[rev-vdW-DF2] surface dissociation step CH3N(C)CH2CH2N(CH3)CH3* + * → CH3N(C)CH2CH2N(CH2)CH3* + H* on Al/Ni-terminated NiAl(110) (remark: not checked against measurements): ΔE of reaction with adsorbates at infinite separation = 0.54 eV
[r²SCAN-D4//ωB97X-D3(BJ)] loss of H⁻ from H3PO3 on gas-phase electron attachment to leave neutral PO(OH)2, parent molecule: phosphonic acid (remark: not checked against measurements): 0 K thermochemical limit for the reaction = 3.02 eV
[TASK] H interstitial near the Si3N4–Si(001) interface, 1.6 Å into Si from interface 2, 2 Si bonds at q = +1, 1 Si bonds at q = -1 (remark: one site in one model; shallow levels aren't counted): stable charge state at the Si VBM = 1 e, q at EF = E_CBM of Si = -1 e
[a collision-limit estimate on CCSD(T)//PBE0-D3(BJ)] gas-phase reaction Si(NMe2)3(OSiH3) → Si(NMe2)3 + OSiH3 (remark: not checked against measurements): upper-limit estimate of log10(k∞ / s⁻¹) at T = 200 °C = -45.6, upper-limit estimate of log10(k∞ / s⁻¹) at T = 300 °C = -34.2, upper-limit estimate of log10(k∞ / s⁻¹) at T = 400 °C = -26.2